{"compound": "Pt4GeSi3", "space_group": "Pm", "system": "neutral Si_Pt (site 4 of 4), 32 atoms/cell", "method": "r²SCAN", "average outward displacement of the defect's nearest neighbors [Å]": -0.002, "largest atomic shift in the host crystal [Å]": 0.222}
{"compound": "MoSSe", "space_group": "P3m1", "system": "neutral Vac_S (site 4 of 4), 36 atoms/cell", "method": "PBE+D3(BJ)", "average outward displacement of the defect's nearest neighbors [Å]": 0.003, "largest atomic shift in the host crystal [Å]": 0.084}
{"compound": "ScVSi2S2", "space_group": "P4mm", "system": "neutral Si-on-V antisite, 24-atom cell", "method": "GGA-PBE", "average outward displacement of the defect's nearest neighbors [Å]": 0.022, "largest atomic shift in the host crystal [Å]": 0.189}
{"compound": "WMo3S6Se2", "space_group": "Cm", "system": "neutral S vacancy (site 3 of 6), 24-atom cell", "method": "PBE+D3(BJ)", "average outward displacement of the defect's nearest neighbors [Å]": -0.026, "largest atomic shift in the host crystal [Å]": 0.035}
{"compound": "GeC7", "space_group": "P-43m", "system": "neutral Vac_Ge, 64 atoms/cell", "method": "GGA-PBE", "average outward displacement of the defect's nearest neighbors [Å]": -0.075, "largest atomic shift in the host crystal [Å]": 0.075}
{"compound": "monoclinic HfO2", "system": "neutral Vac_O (4-fold site), 24 atoms/cell", "method": "GGA-PBE", "average outward displacement of the defect's nearest neighbors [Å]": -0.005, "largest atomic shift in the host crystal [Å]": 0.057}
{"compound": "Bi2O2S", "space_group": "Fmmm", "system": "neutral Vac_O, 25 atoms/cell", "method": "GGA-PBEsol", "average outward displacement of the defect's nearest neighbors [Å]": -0.047, "largest atomic shift in the host crystal [Å]": 0.053}
{"compound": "SnBiSbSe4", "space_group": "R3m", "system": "neutral Se_Bi, 28 atoms/cell", "method": "rev-vdW-DF2", "average outward displacement of the defect's nearest neighbors [Å]": 0.002, "largest atomic shift in the host crystal [Å]": 0.363}
{"compound": "RuCoAl12", "space_group": "Amm2", "system": "neutral Al vacancy (next to 10 Al and 1 Ru), 28-atom cell", "method": "GGA-PBE", "average outward displacement of the defect's nearest neighbors [Å]": -0.104, "largest atomic shift in the host crystal [Å]": 0.261}
{"compound": "NiCu2Al3", "space_group": "P2/m", "system": "neutral Vac_Al (next to 6 Cu and 2 Ni), 24 atoms/cell", "method": "GGA-PBE", "average outward displacement of the defect's nearest neighbors [Å]": -0.168, "largest atomic shift in the host crystal [Å]": 0.388}
{"compound": "Ba2ScTaO6", "space_group": "P4/mmm", "system": "neutral Vac_O (next to 1 Sc and 1 Ta), 30 atoms/cell", "method": "GGA-PBEsol", "average outward displacement of the defect's nearest neighbors [Å]": 0.053, "largest atomic shift in the host crystal [Å]": 0.081}
{"compound": "SnSiO4", "space_group": "Cmmm", "system": "neutral Si vacancy, under +0.8% of biaxial strain in the (001) plane ({001} on the underlying tetragonal axes), 24-atom cell", "method": "GGA-PBEsol", "average outward displacement of the defect's nearest neighbors [Å]": 0.213, "largest atomic shift in the host crystal [Å]": 0.364}